Computed values

At the LDA level, a neutral O vacancy (next to 2 Zr) in HfZrO4 (P-4m2) (24-atom cell, from the pure elements) (remark: doubtful: it includes the strain energy of another functional's geometry) shows a defect formation energy of 6.84 eV.
At the AM05+SOC level, Sn₅Si₃Ge₂ (#160) (remark: doubtful: it includes the strain energy of another functional's geometry) shows an energy of formation of 0.17 eV per atom.
At the PBE level, Au substituting for Mg in MgO (Pm-3n) (1 in 12) shows a net spin moment of the cell of 1 μB and a largest spin moment on one atom of 0.321 μB.
At the HSE06 level, a (112̄0)-oriented surface of LaLuO₃ (#156) (5.6 Å film) shows an ionization potential of 4.83 eV.
At the PBE level, neutral interstitial silver in Ag₃AsS₄ (#215) (32-atom cell, from the pure elements) shows a defect formation energy of 0.53 eV.
At the PBEsol level, a (112̄0)-oriented surface of In₂AsP (#156) (4.2 Å film) shows a surface energy of 0.48 J/m².
According to PBE, a (010)-oriented surface of In₆P₅As (#8) (6.3 Å film) (remark: doubtful: it includes the strain energy of another functional's geometry) has a surface energy of 0.62 J/m².
At the vdW-DF-C09 level, the (10-10) surface of HfNb2CN2 (P-3m1) (5.5 Å film) shows a work function of 3.95 eV.
According to PBE, the (11-20) surface of theta-TaN (P-6m2) (5.9 Å film) has a work function of 4.02 eV. Experimentally, TaN (phase not stated) has a work function of 4.3 eV (film, approximate, gate metal).
According to PBEsol, a (110)-oriented surface of LiH (#225) (12.6 Å film) has a calculated smallest direct gap of 2.694 eV.
At the WC level, a (001)-oriented surface of rock-salt YAs (#225) (17.2 Å film) (remark: doubtful: it includes the strain energy of another functional's geometry) shows a surface energy of 0.80 J/m².
At the PBE+D3(BJ) level, a sheet of GaS (#166) (1 layer) shows a mean electron mass of 0.22 electron masses.
At the r2SCAN level, a neutral vacant tellurium site (next to 4 Hf) in a sheet of HfTe₃ (32-atom cell) (remark: doubtful) shows a work function of 5.21 eV.
At the RPBE level, SrCaCu₃O₅ (#44) shows an energy of formation of -1.46 eV per atom.
At the rSCAN level, ScHf2Nb (Pmm2) shows a density of states within about 0.4 eV of the Fermi level of 0.895 states/eV per atom.
According to rSCAN, gallium substituting for silicon (next to 1 Si and 3 Sn) in SiSn (#156) (1 in 12) (remark: doubtful: it includes the strain energy of another functional's geometry) has a substitution energy of -0.25 eV.